{"compound": "Fe₃Co₂Rh", "space_group": "P4/mmm", "method": "r2SCAN+rVV10", "ΔH_f [eV per atom]": -0.21}
{"compound": "TeSe₅", "space_group": "C2", "method": "r2SCAN+rVV10", "calculated density [g/cm3]": 5.18, "formation energy ΔE_cp relative to the most competing phases [meV atom⁻¹]": 1, "cohesive energy E_c [eV per atom]": 2.67}